DFT results

CrIr2Mn (P2/m)
functional: DFT-PBEsol
volume: 12.4 Å³ per atom

Ni12AlBi3 (P4/mmm)
functional: DFT-PBEsol
density of states within about 0.4 eV of the Fermi level: 0.745 states/eV per atom
shear modulus (Hill average): 66.03 GPa
Young's modulus (Hill average): 175.6 GPa
elastic constant C11: 252.2 GPa
elastic constant C12: 126.1 GPa
elastic constant C13: 139.9 GPa